DFT results

Compound; Symmetry; Case; Theory; Result
Y3RuO7; C2221; -; r²SCAN; net magnetic moment 0.00 μB per atom
Bi2S3 (bismuth trisulfide); R-3c; hole carriers; HSE06 with spin–orbit coupling; "Seebeck coefficient at 600 K (doping 1e+18 per cm³) 496 μV/K; Seebeck coefficient at 600 K (doping 1e+19 per cm³) 300 μV/K; Seebeck coefficient at 600 K (doping 1e+20 per cm³) 120 μV/K"